Simulation summary

1. unsupported (110) nanosheet comprising 6 cationic layers of t-HfO<sub>2</sub> (P42/nmc), Miller indices referred to a 3.6 × 3.6 × 5.2 Å cell, NH substituted for O, 2 per 26 Å² surface cell on each side: LDA on r2SCAN+rVV10 geometries (remark: not checked against measurements; it may have no barrier to the lower form; the bare film was held to its symmetry; only metastable) energy change from the bare film (per O replaced by NH, taking up NH3 and giving off H2O, negative if favorable) 0.898 eV